At the r2SCAN+rVV10 level, wurtzite ZnO with Na on 4.17% of the cation sites and Al on 4.17% of the cation sites (stress-free, one quasi-random Zn44Na2Al2O48 cell, uniform polarization reversal through the layered hexagonal structure) shows a mean distance moved by the anions relative to the cations of 1.249 angstrom and a path-averaged effective charge of an anion of -2.00 e.
At the PBEsol level, Ca at a Σ = 5 (001) twist boundary in bcc Mo (area per solute atom of 0.99 nm²) (remark: only its sign in r2SCAN was checked against measurements) shows a ΔW_sep per solute atom (Rice-Wang), solute at the most stable site of either fracture surface, negative for embrittlement of -3.60 eV.